| Compound | Space group | Functional | Formation energy [eV/atom] |
|---|---|---|---|
| Rb3AuTe | P21/m, monoclinic | r2SCAN+rVV10 | -0.81 |